Computed values

Crystal	Symmetry	Theory	Result
MnPt$_{2}$Zn	P4/mmm	r²SCAN	number of 3d electrons per manganese atom in filled states 5.5; occupied Mn 3d band center relative to the Fermi level -2.99 eV; number of 5d electrons per platinum atom in filled states 9.2; occupied Pt 5d band center relative to the Fermi level -3.49 eV; number of 3d electrons per zinc atom in filled states 10; occupied Zn 3d band center relative to the Fermi level -7.39 eV
TiNiAu	I4mm	r²SCAN	real part of the dielectric function at 633 nm 17; optical dielectric constant (imaginary part, 633 nm) 20
Sr$_{3}$Cu$_{4}$Sn$_{4}$	I$\bar{4}$3m	r²SCAN	Im ε$_{inter}$ at ħω = 0.5 eV 52; Im ε$_{inter}$ at ħω = 0.75 eV 40; Im ε$_{inter}$ at ħω = 1 eV 40; Im ε$_{inter}$ at ħω = 1.25 eV 25; Im ε$_{inter}$ at ħω = 1.5 eV 18; Im ε$_{inter}$ at ħω = 2 eV 16
CaMg$_{4}$Pd$_{5}$	P4/mmm	r²SCAN	DOS(E$_{F}$) 0.38 per eV per atom
ZnGe$_{2}$F$_{6}$	C2/c	r²SCAN	electron DOS effective mass 2.8 m0; effective density of states in the conduction band at 300 K 1.2e+20 per cm³; energy separation to the next conduction band 0.31 eV; valence-band hole effective mass 4.4 m0; valence band DOS mass 7.0 m0; effective density of states in the valence band at 300 K 4.7e+20 per cm³
Sr3Ga3Si	C2/m	r²SCAN	reflectivity at 450 nm 46 %; reflectivity at 550 nm 48 %; reflectivity at 633 nm 48 %; reflectivity at 650 nm 50 %
HgGeF5	P-1	r2SCAN+rVV10	valence band DOS mass 6.7 m0; effective density of states in the valence band at 300 K 4.4e+20 per cm³; valence-band separation E$_{v1}$ − E$_{v2}$ 1.92 eV
InSbO$_{3}$	R$\bar{3}$	r2SCAN+rVV10	average Bader charge of In 1.99 e; average Bader charge of Sb 1.90 e; average Bader charge of O -1.30 e
YIr$_{3}$Zn$_{2}$	P6/mmm	r²SCAN	reflectivity at 450 nm 56 %; reflectivity at 550 nm 64 %; reflectivity at 633 nm 68 %; reflectivity at 650 nm 69 %
KPd(SO4)2	C2/m	r²SCAN	mean K Bader volume 20.3 Å3; mean Pd Bader volume 12.4 Å3; mean S Bader volume 3.7 Å3; mean O Bader volume 15.4 Å3
CaAgSn	P$\bar{6}$m2	r²SCAN	color coordinate L* 81; color coordinate a* -3; b* coordinate in CIELAB colour space 0.00; CIE 1976 a,b chroma 3
Au$_{6}$Zn$_{8}$In	R$\bar{3}$	r²SCAN	electronic density of states N(E$_{F}$) with SO coupling 0.30 per eV per atom
Ba$_{3}$LaInS$_{6}$	R$\bar{3}$c	r2SCAN+rVV10	hole eff. mass (ab plane) 1.9 m0; effective hole mass along the crystallographic c axis 2.9 m0
Sc$_{4}$Zn$_{2}$In$_{5}$	P2/m	r²SCAN	stiffness coefficient c$_{46}$ 3.6 GPa
InHF	C2/m	r2SCAN+rVV10	real part of the dielectric function at 633 nm 2.5; optical dielectric constant (imaginary part, 633 nm) 4.2
BaPdCm$_{2}$O$_{5}$	P4/mbm	r²SCAN	m$_{n}$* parallel to the (001) plane 4.6 m0; c-axis electron effective mass 22 m0